Simulation summary

- Mn2B3 (Cmcm), spins alternating (001) planes: HSE12s (remark: doubtful: it includes the strain energy of another functional's geometry) energy relative to the FM-initialized state 112.4 meV per Mn atom
- Na2MnTeO6 (R3), no spin: DFT-PBEsol energy relative to the FM-initialized state 1399 meV per Mn atom
- Ba2MnB2O6 (C2/m), spins alternating (010) planes: vdW-DF-cx (remark: doubtful: it includes the strain energy of another functional's geometry) energy relative to the FM-initialized state -12.96 meV per Mn atom
- Mn2Ge (manganese germanide) (P63/mmc), no spin: DFT-HSE06 (remark: doubtful: it includes the strain energy of another functional's geometry) energy relative to the FM-initialized state 1999 meV per Mn atom
- Zr3TaMn8 intermetallic (R3m), no spin: SOGGA (remark: doubtful: it includes the strain energy of another functional's geometry) energy relative to the FM-initialized state 24.19 meV per Mn atom
- MnGeSe4 (C2/m), spins alternating (010) planes: DFT (LDA) (remark: doubtful: it includes the strain energy of another functional's geometry) energy relative to the FM-initialized state 14.99 meV per Mn atom
- Sc3Hf3MnTeSe (P-6), no spin: DFT-r2SCAN (remark: doubtful: it includes the strain energy of another functional's geometry) energy relative to the FM-initialized state 232.9 meV per Mn atom
- MnB2GeO6 (R-3), no spin: PBEsol+U (remark: doubtful: it includes the strain energy of another functional's geometry) energy relative to the FM-initialized state 4349 meV per Mn atom
- Mg2MnWO6 (magnesium manganese tungsten oxide) (P21/c), spins alternating (001) planes: PBEsol+U (remark: doubtful: it includes the strain energy of another functional's geometry) energy relative to the FM-initialized state -5.83 meV per Mn atom
- MnZnS2 (manganese zinc sulfide) (P3m1), spins alternating (0001) planes: DFT (LDA) (remark: doubtful: it includes the strain energy of another functional's geometry) energy relative to the FM-initialized state -27.78 meV per Mn atom
- BaMnCO3F2 (P63/m), no spin: DFT (LDA) (remark: doubtful: it includes the strain energy of another functional's geometry) energy relative to the FM-initialized state 2326 meV per Mn atom
- manganese trifluoride (MnF3) (Pm-3m), spins alternating (111) planes: vdW-DF-cx (remark: doubtful: it includes the strain energy of another functional's geometry) energy relative to the FM-initialized state 364.6 meV per Mn atom
- K2AgMnBr6 (C2/m), no spin: DFT-r2SCAN energy relative to the FM-initialized state 3184 meV per Mn atom
- Sc4Mn4PbSi3 (scandium manganese lead silicide) (I4mm), spins alternating (101) planes: rMS-RPBEl (remark: doubtful: it includes the strain energy of another functional's geometry) energy relative to the FM-initialized state 235.9 meV per Mn atom
- MnSnS3 (manganese tin sulfide) (P21/m), spins alternating (010) planes: optB88-vdW (remark: doubtful: it includes the strain energy of another functional's geometry) energy relative to the FM-initialized state -56.71 meV per Mn atom
- Zr2MnS4 (Fd-3m), spins alternating (001) planes: SCAN+rVV10 (remark: doubtful: it includes the strain energy of another functional's geometry) energy relative to the FM-initialized state 21.10 meV per Mn atom
- Rb2MgMnF6 (rubidium magnesium manganese fluoride) (Fm-3m), no spin: r²SCAN-L (remark: doubtful: it includes the strain energy of another functional's geometry) energy relative to the FM-initialized state 2861 meV per Mn atom
- MnGeTe3 (R-3), spins alternating (10-10) planes: r²SCAN+rVV10 (remark: doubtful: it includes the strain energy of another functional's geometry) energy relative to the FM-initialized state 146.0 meV per Mn atom
- trimanganese silicide (Mn3Si) (Pm-3n), spins alternating (111) planes: DFT (LDA) (remark: doubtful: it includes the strain energy of another functional's geometry) energy relative to the FM-initialized state 4.88 meV per Mn atom
- BaLa2MnS5 (barium lanthanum manganese sulfide) (I4/mcm), no spin: DFT-r2SCAN energy relative to the FM-initialized state 2642 meV per Mn atom
- Ca3Mn2N4 (calcium manganese nitride) (C2/m), no spin: vdW-DF-cx (remark: doubtful: it includes the strain energy of another functional's geometry) energy relative to the FM-initialized state -3.07 meV per Mn atom
- Cd3MnTe4 (R3m), spins alternating (10-10) planes: DFT (LDA) (remark: doubtful: it includes the strain energy of another functional's geometry) energy relative to the FM-initialized state -102.8 meV per Mn atom
- Ta2MnS2Se4 (P3m1), no spin: vdW-DF (remark: doubtful: it includes the strain energy of another functional's geometry) energy relative to the FM-initialized state 502.4 meV per Mn atom
- Hf6MnAsP (P-6), spins alternating (0001) planes: DFT-r2SCAN (remark: doubtful: it includes the strain energy of another functional's geometry) energy relative to the FM-initialized state 152.0 meV per Mn atom
- PbMn2F6 (P-31m), no spin: DFT-r2SCAN energy relative to the FM-initialized state 3493 meV per Mn atom
- La3MnAlS7 (lanthanum manganese aluminum sulfide) (P63), spins alternating (0001) planes: PBEsol+SOC (remark: doubtful: it includes the strain energy of another functional's geometry) energy relative to the FM-initialized state -187.1 meV per Mn atom
- Ba2MnZn2As2O2 (I4/mmm), no spin: DFT (LDA) (remark: doubtful: it includes the strain energy of another functional's geometry) energy relative to the FM-initialized state 796.6 meV per Mn atom
- Mn3GeSn2 (P6/mmm), no spin: DFT (LDA) (remark: doubtful: it includes the strain energy of another functional's geometry) energy relative to the FM-initialized state 6.25 meV per Mn atom
- Mn2Pd4SiGe (Amm2), spins alternating (110) planes: MS-B86bl (remark: doubtful: it includes the strain energy of another functional's geometry) energy relative to the FM-initialized state 53.71 meV per Mn atom
- Y3MnAl3SiGe (P-6), spins alternating (0001) planes: DFT-r2SCAN (remark: doubtful: it includes the strain energy of another functional's geometry) energy relative to the FM-initialized state -197.4 meV per Mn atom
- CaMn2P2 (I4/mmm), no spin: RPA@PBEsol (remark: doubtful: it includes the strain energy of another functional's geometry) energy relative to the FM-initialized state 57.18 meV per Mn atom
- LaMnSiN (P4/nmm), no spin: DFT-HSE06 (remark: doubtful: it includes the strain energy of another functional's geometry) energy relative to the FM-initialized state 1135 meV per Mn atom